PdH [Fm-3m] by r2SCAN → optical dielectric constant (real part, 633 nm) -6.0, imaginary part of the dielectric function at 633 nm 10
monoclinic PdNpBr₆ [C2/m] by r2SCAN+rVV10 → average Bader volume of Pd 18.3 Å³, average Bader volume of Np 19.7 Å³, average Bader volume of Br 35.2 Å³
trigonal Zr₃Br₂Cl₄ [P3m1] by r2SCAN → r2SCAN band gap without spin-orbit coupling 0.69 eV
tetragonal La₂Rh₃PdSb₄ [P4̄m2] by r2SCAN → magnitude of the Pd quadrupole coupling constant 6.33 MHz, maximum palladium nuclear quadrupole resonance (NQR) frequency 1.90 MHz
monoclinic Ag₂Pt₃Se₈ [C2/m] by r2SCAN → per-atom electron population of the occupied Ag(4d) states 9.7, centroid of the occupied Ag 4d PDOS (E_F = 0) -4.08 eV, per-atom electron population of the occupied Pt(5d) states 8.4, centroid of the occupied Pt 5d PDOS (E_F = 0) -4.04 eV, per-atom electron population of the occupied Se(4p) states 4.4, centroid of the occupied Se 4p PDOS (E_F = 0) -3.27 eV
tetragonal Sc₅Ru₄Pd [P4/mmm] by r2SCAN → product of resistivity and electron mean free path along the least favourable axis 12.7 ×10⁻¹⁶ Ω m²
V2CrCoIr2Al2 [P-4m2] by r2SCAN → bulk modulus 209 GPa
PdV2Te6 [C2/m] by r2SCAN+rVV10 → per-atom electron population of the occupied Pd(4d) states 9.1, centroid of the occupied Pd 4d PDOS (E_F = 0) -3.83 eV, per-atom electron population of the occupied V(3d) states 3.9, centroid of the occupied V 3d PDOS (E_F = 0) -1.49 eV, per-atom electron population of the occupied Te(5s) states 1.9, centroid of the occupied Te 5s PDOS (E_F = 0) -11.19 eV